Computed values

DFT (LDA) gives a (110)-oriented surface of cubic LaOF [F-43m, no. 216] (4.1 Å film) an electron affinity of 1.52 eV.

DFT-PBE gives a (0001)-oriented surface of alpha-quartz SiO<sub>2</sub> (7.3 Å film) an electron affinity of 4.52 eV. In experiments on SiO2 (amorphous), the electron affinity is 0.9 eV (298 K).